Calculated properties

r2SCAN+rVV10 gives Ir(111) on V-ended V2AlC(0001) (211 MAX structure) (remark: this method failed its lab check) a work of separation W$_{sep}$ of 6.43 J m-2, an interfacial work of adhesion (bounded above by 2γ of the metal) of 5.81 J m-2 and a contact angle of 0 °.
r2SCAN+rVV10 predicts that Ba$_{2}$ZnSb$_{2}$(010) with a Zr$_{3}$GeO$_{8}$(001) overlayer has a work of separation W$_{sep}$ of 0.82 J m-2, a closest atomic contact across the interface of 2.73 angstrom and an interface dipole (ID) of 1.20 eV.
r2SCAN+rVV10 gives Ag(001) on top of lithium niobate-type LiNbO$_{3}$(11$\bar{2}$0) (remark: this method failed a lab check: a work of adhesion's change between two substrates) a work of separation W$_{sep}$ of 0.60 J m-2, an interfacial work of adhesion (bounded above by 2γ of the metal) of 0.60 J m-2 and a contact angle of 122 °.
r2SCAN+rVV10 predicts that MgTi$_{2}$O$_{5}$(001) with a hexagonal ZnS(10$\bar{1}$0) [4H polytype] overlayer has a work of separation W$_{sep}$ of 0.54 J m-2, a closest atomic contact across the interface of 1.95 angstrom and an interface dipole (ID) of 1.41 eV.
r2SCAN+rVV10 predicts that V$_{2}$O$_{5}$(001) with a Nb$_{3}$Au(111) overlayer (remark: this method failed a lab check: work of separation) has a work of separation W$_{sep}$ of 3.94 J m-2.
r2SCAN+rVV10 predicts that AgAlS$_{2}$(110) with a ZnSiAs$_{2}$(110) overlayer, fit 2 has an ideal work of separation of 0.72 J m-2, a minimum atom–atom separation across the interface of 2.17 angstrom and an interfacial dipole step Δ$_{dip}$ of -0.40 eV.
r2SCAN+rVV10 gives P63/mmc Zr(10-10) on Pbcn W2C(010) a work of separation W$_{sep}$ of 5.40 J m-2, a closest atomic contact across the interface of 2.12 angstrom and a work function difference (Zr minus W$_{2}$C) of -0.97 eV.
r2SCAN+rVV10 gives F-43m TiNiSn(110) on Cmcm MgTi2O5(001) a work of separation W$_{sep}$ of 1.80 J m-2, a closest atomic contact across the interface of 1.89 angstrom and an interface dipole (ID) of 0.40 eV.
r2SCAN+rVV10 predicts that Fdd2 Ag2O3(010) on Pnma GeS(001) has a work of separation W$_{sep}$ of 3.10 J m-2, a closest atomic contact across the interface of 1.70 angstrom and an interface dipole (ID) of 2.11 eV.
r2SCAN+rVV10 gives LuNbO$_{4}$(110) with a V$_{3}$B$_{2}$(100) overlayer (remark: this method failed a lab check: work of separation) a work of separation W$_{sep}$ of 1.93 J m-2.
r2SCAN+rVV10 gives P63/mmc Mo2GaC(10-10) on Pnma YF3(010) (remark: this method failed a lab check: work of separation) a work of separation W$_{sep}$ of 0.51 J m-2.
r2SCAN+rVV10 gives TlErS$_{2}$(0001) with a rhombohedral Al$_{2}$O$_{3}$(0001) overlayer a work of separation W$_{sep}$ of 0.33 J m-2, a closest atomic contact across the interface of 2.81 angstrom and an interface dipole (ID) of 0.53 eV.
r2SCAN+rVV10 gives K$_{3}$OI(110) with a Gd$_{2}$Sn$_{2}$O$_{7}$(110) overlayer a work of separation W$_{sep}$ of 0.45 J m-2, a closest atomic contact across the interface of 2.71 angstrom and an interface dipole (ID) of 1.93 eV.
r2SCAN+rVV10 gives AlInP$_{2}$(100) [zincblende (110)] with a Sn(100) overlayer (remark: this method failed a lab check: work of separation) a work of separation W$_{sep}$ of 0.81 J m-2.
r2SCAN+rVV10 gives WSe$_{2}$(0001) with an Au$_{2}$O$_{3}$(100) overlayer a work of separation W$_{sep}$ of 0.46 J m-2, a closest atomic contact across the interface of 2.88 angstrom and an interface dipole (ID) of 1.11 eV.
r2SCAN+rVV10 predicts that Cs$_{2}$Se$_{3}$(010) with a CoS$_{2}$(100) overlayer (remark: this method failed a lab check: work of separation) has a work of separation W$_{sep}$ of 0.40 J m-2.
r2SCAN+rVV10 predicts that HfSe$_{2}$(0001) with a Rb$_{2}$Se(111) overlayer has a work of separation W$_{sep}$ of 0.27 J m-2, a closest atomic contact across the interface of 3.33 angstrom and an interface dipole (ID) of -2.08 eV.
r2SCAN+rVV10 predicts that F-43m AlAs(110) on Cmc21 Ag2GeS3(100) has a work of separation W$_{sep}$ of 0.54 J m-2, a closest atomic contact across the interface of 2.29 angstrom and an interface dipole (ID) of 0.12 eV.
r2SCAN+rVV10 gives cubic HfO$_{2}$(111) with a SrN$_{2}$O$_{6}$(111) overlayer a work of separation W$_{sep}$ of 0.42 J m-2, a closest atomic contact across the interface of 2.35 angstrom and an interface dipole (ID) of -0.25 eV.
r2SCAN+rVV10 gives Ir(001) on top of rhenium diboride-type ReB$_{2}$(10$\bar{1}$0) a work of separation W$_{sep}$ of 5.83 J m-2, an interfacial work of adhesion (bounded above by 2γ of the metal) of 5.83 J m-2, a contact angle of 50 ° and an equilibrium interface separation d$_{eq}$ of 1.88 angstrom.
r2SCAN+rVV10 gives bilayer InTeBr an ideal work of separation of 0.205 J m-2, an interfacial shear stiffness of 11.9 GPa/nm and an interlayer gap d$_{gap}$ (nucleus to nucleus) of 2.427 angstrom.
r2SCAN+rVV10 predicts that TiN(001) on Ti-ended Ti3SiC2(0001) (312 MAX structure) has a work of separation W$_{sep}$ of 2.88 J m-2, an interfacial work of adhesion (bounded above by 2γ of the metal) of 2.88 J m-2, a contact angle of 52 ° and an equilibrium interface separation d$_{eq}$ of 2.15 angstrom.
r2SCAN+rVV10 gives Pb(001) on top of molybdenum disilicide-type MoSi$_{2}$(101) a work of separation W$_{sep}$ of 1.43 J m-2, an interfacial work of adhesion (bounded above by 2γ of the metal) of 0.93 J m-2, a contact angle of 0 ° and an equilibrium interface separation d$_{eq}$ of 2.15 angstrom.
r2SCAN+rVV10 predicts that TiN(001) on top of FeSi-type CoSi(110) has a work of separation W$_{sep}$ of 1.62 J m-2, an interfacial work of adhesion (bounded above by 2γ of the metal) of 1.62 J m-2, a contact angle of 95 ° and an equilibrium interface separation d$_{eq}$ of 1.79 angstrom.
r2SCAN+rVV10 gives CuZn(110) on top of HfO$_{2}$($\bar{1}$11) (baddeleyite type) (remark: this method failed a lab check: a work of adhesion's change between two substrates) a work of separation W$_{sep}$ of 0.95 J m-2, an interfacial work of adhesion (bounded above by 2γ of the metal) of 0.95 J m-2 and a contact angle of 114 °.
r2SCAN+rVV10 gives NiAl(110) with a Sb(0001) overlayer a work of separation W$_{sep}$ of 1.04 J m-2, a closest atomic contact across the interface of 2.46 angstrom and a work function difference (Sb minus NiAl) of -0.64 eV.
r2SCAN+rVV10 predicts that P-3m1 CaMg2N2(0001) on F-43m CdSe(110) has a work of separation W$_{sep}$ of 0.64 J m-2, a closest atomic contact across the interface of 2.32 angstrom and an interface dipole (ID) of -1.86 eV.
r2SCAN+rVV10 predicts that SrGeTeO$_{6}$(11$\bar{2}$2) with a Li$_{2}$CN$_{2}$(100) overlayer has a work of separation W$_{sep}$ of 0.96 J m-2, a closest atomic contact across the interface of 1.83 angstrom and an interface dipole (ID) of -0.04 eV.
r2SCAN+rVV10 gives Ir(111) on top of ZrO$_{2}$(101) (tetragonal zirconia type) (remark: this method failed a lab check: a work of adhesion's change between two substrates) a work of separation W$_{sep}$ of 1.47 J m-2, an interfacial work of adhesion (bounded above by 2γ of the metal) of 1.47 J m-2 and a contact angle of 120 °.
r2SCAN+rVV10 predicts that YN(100) with an InSe(0001) (P6$_{3}$/mmc) overlayer has a work of separation W$_{sep}$ of 0.49 J m-2, a closest atomic contact across the interface of 3.14 angstrom and an interface dipole (ID) of 0.70 eV.
r2SCAN+rVV10 predicts that Ni(111) on top of TiO$_{2}$(101) (anatase type) (remark: this method failed a lab check: a work of adhesion's change between two substrates) has a work of separation W$_{sep}$ of 1.12 J m-2, an interfacial work of adhesion (bounded above by 2γ of the metal) of 1.12 J m-2 and a contact angle of 123 °. In the lab, Ni on TiO2 shows a work of adhesion of 1.76 J/m² (liquid metal, sessile drop).
r2SCAN+rVV10 gives CuAu(101) on top of HfO$_{2}$($\bar{1}$11) (baddeleyite type) (remark: this method failed a lab check: a work of adhesion's change between two substrates) a work of separation W$_{sep}$ of 0.87 J m-2, an interfacial work of adhesion (bounded above by 2γ of the metal) of 0.87 J m-2 and a contact angle of 112 °.